Simulation summary

MnCdS2 (space group Pmn21, orthorhombic), (100) surface plane, d_slab = 6.1 Å
functional: GGA-PBEsol
ionization energy: 4.9 eV

HfCo2Si2 (space group I4/mmm, tetragonal), (100) surface plane, d_slab = 5.5 Å
functional: SevenNet-l3i5 (machine-learned potential)
surface energy: 2.2 J/m2

rocksalt BaO (space group Fm-3m, cubic), neutral O vacancy defect (Vac(O)), supercell size: 32 atoms
functional: PBE+D3(BJ)
remark: doubtful: a missing or small moment may come from starting with too little spin, or none
net spin moment of the cell: 0.000 μB
largest spin moment on one atom: 0.000 μB

fluorite-type SrCl2 (space group Fm-3m), neutral Cl vacancy, 24-atom cell, Sr-rich
functional: PBE+D3
remark: doubtful
formation energy: 1.2 eV

NiRu2 (space group P-3m1, trigonal)
functional: RPBE
density of states within about 0.4 eV of the Fermi level: 1.305 states/eV per atom

RuMoSr2Ba2O8 (space group C2, monoclinic), Y atom occupying a Sr lattice site (Y(Sr)) (site 1 of 2), 1 out of 6
functional: AM05
net spin moment of the cell: 1.001 μB
largest spin moment on one atom: 0.455 μB

α2-AlTi3, Mg atom occupying a Ti lattice site (Mg(Ti)), (0001)-oriented, in-plane biaxial strain of -2.25%, 1 of 18 sites doped
functional: MACE-MPA-0 (machine-learned potential)
substitution energy: 0.9 eV

orthorhombic PtSi (space group Pnma), (001) surface, 11.9 Å film
functional: GGA-PBEsol
mean distance to the nearest neighbour: 2.405 Å
distance between the film's outermost nuclei: 10.82 Å
shortest distance between two atoms: 2.368 Å